Simulation summary

DFT-PBE gives MoCr2Si6 (I4/mmm) (no spin) a density ρ of 5.43 g/cm3, a cohesive energy E_c of 5.05 eV atom⁻¹ and an electronic density of states at the Fermi level N(E_F) of 0.09 per eV per atom.

r²SCAN+rVV10 gives BiPtBr (F-43m) a density ρ of 9.23 g/cm3 and a cohesive energy E_c of 3.73 eV atom⁻¹.

DFT-r2SCAN gives LaY2Ir9 (R-3m) a density ρ of 15.88 g/cm3, a cohesive energy E_c of 6.99 eV atom⁻¹ and an electronic density of states at the Fermi level N(E_F) of 0.97 per eV per atom.

DFT-r2SCAN predicts that 15R-zinc sulfide has a density ρ of 4.13 g/cm3, an energy above the convex hull of competing phases of -597 meV atom⁻¹ and a cohesive energy E_c of 3.19 eV atom⁻¹. When ZnS (phase not stated) is measured, the density is 4100 kg/m³ (Ag-activated scintillator). When ZnS (sphalerite, F-43m) is measured, the cohesive energy is 3.17 eV per atom.

r²SCAN+U gives Co5F14 (P-1) a density ρ of 4.09 g/cm3 and an energy above the convex hull of competing phases of 20 meV atom⁻¹.

r²SCAN+U gives CsCoMnO4 (R3) a density ρ of 3.90 g/cm3.

DFT-r2SCAN predicts that strontium hydride bromide (P4/nmm) has a density ρ of 4.28 g/cm3 and a cohesive energy E_c of 3.43 eV atom⁻¹. Experimentally, it has a density of 4.22 g/cm³ (PbClF type, 298 K).

DFT-PBE predicts that Ce2Pd6Cu11 (R-3m) has a density ρ of 9.32 g/cm3, an energy above the convex hull of competing phases of 49 meV atom⁻¹, a cohesive energy E_c of 3.97 eV atom⁻¹ and an electronic density of states at the Fermi level N(E_F) of 0.88 per eV per atom.

DFT-r2SCAN predicts that LiPbOBr (P4/nmm) has a density ρ of 5.49 g/cm3, an energy above the convex hull of competing phases of 83 meV atom⁻¹ and a cohesive energy E_c of 3.58 eV atom⁻¹.

r²SCAN+U gives K2MgCrF6 (Pmc21) a density ρ of 3.28 g/cm3 and an energy above the convex hull of competing phases of 30 meV atom⁻¹.

DFT-PBE predicts that TlTeS2 (C2) has a density ρ of 5.76 g/cm3, an energy above the convex hull of competing phases of 25 meV atom⁻¹ and a cohesive energy E_c of 2.77 eV atom⁻¹.

DFT-r2SCAN predicts that Ca2VSbO6 (P21) (spin-unpolarized) has a density ρ of 3.92 g/cm3 and a cohesive energy E_c of 5.56 eV atom⁻¹.